* reaction 3 WOF4(g) + 1/2 chd(g) → W(s) + 2 WF6(g) + 3 CO(g) + 2 H2(g), chd: 1,3-cyclohexadiene: optB88-vdW//rev-vdW-DF2 (remark: this method missed its lab check, putting depositions too far uphill) electronic reaction energy 5.70 eV, reaction free energy with each gas at 1 bar (200 °C) 2.99 eV, reaction free energy with each gas at 1 bar (300 °C) 2.53 eV, reaction free energy with each gas at 1 bar (400 °C) 2.07 eV
* Ga2O3 in the amorphous phase, Ga atom (bonded to 4 O at 1.78 to 1.91 Å), defect-free, melt-quenched sample 5: r2SCAN with semicore states (remark: such values missed their lab check; a learned potential made the glass; the sign means little, as η is near 1) quadrupole coupling C_Q of ⁷¹Ga 22.9 MHz
* F_O defect in a-Ga-Zn-O (Ga/Zn = 1/1), in place of an O atom that had three Ga nearest neighbors at 1.85, 1.86 and 1.87 Å: DD-PBE0 (remark: a learned potential made the glass; not checked against measurements; one site in one model) Fermi level, counted upwards from the conduction band minimum, at which the ion takes two electrons and parts into a neutral O vacancy and a distant ion (charge +1) -0.83 eV
* amorphous mixed oxide of indium, gallium and zinc in the atomic proportions 2:3:1, O atom (bonded to 2 In and 2 Ga; 2.82 Å from the defect) at an O vacancy (charge 0; the missing O was bonded to 2 In and 2 Ga; nearest metals Ga at 1.6 Å, In at 1.8 Å, In at 2.5 Å, Ga at 2.8 Å and Zn at 2.9 Å): LAK on r2SCAN geometries (remark: such values missed their lab check; a learned potential made the glass) quadrupole coupling C_Q of ¹⁷O -2.80 MHz
* bare β-Si3N4(0001), W atom (bonded to 6 C) of intact adsorbed W(CO)6, coverage 0.67 per nm²: r2SCAN+rVV10 (remark: the surface is metastable, as it has a lower form) shortest bond length W-C 2.05 Å, longest bond length W-C 2.12 Å, height above the adsorbate-free surface's top heavy atom 2.3 Å
* iridium oxide (IrO2) (P4_2/mnm, #136), N at a vacancy trap on the Ir sublattice: RPBE on rescaled r2SCAN geometries (remark: not checked against measurements) log10 of the vacancies per host atom needed to trap half of the N (100 °C) -34.7, log10 of the vacancies per host atom needed to trap half of the N (400 °C) -19.3, log10 of the vacancies per host atom needed to trap half of the N (800 °C) -12.1
* clean Ni(111), ordered monolayer of the amine C4H11N (R-NH2 → RNH2*, R = butyl), areal density 4.81 nm⁻², 1-molecule supercell: BEEF-vdW on rev-vdW-DF2 geometries (remark: not checked against measurements) reaction energy per molecule (from the uncoated surface and the gas, negative if favourable) -0.70 eV, work function of the uncoated surface 5.28 eV
* rearranged amorphous SiO2 with F, one impact of a neutral 25 eV Ar atom, incident along the normal, aimed at a point 0.1 Å from the highest atom, which is F, on a line that passes 0.10 Å from F 0.8 Å above the top and 1.02 Å from Si 0.4 Å below the top, slab at 0 K: r2SCAN molecular dynamics (remark: not checked against measurements; the total energy wasn't well conserved; the slab is thin for this impact; one trajectory, not a mean; a learned potential made the glass) kinetic energy of the reflected Ar 0.53 eV, share of its energy that the reflected Ar keeps 2.1 %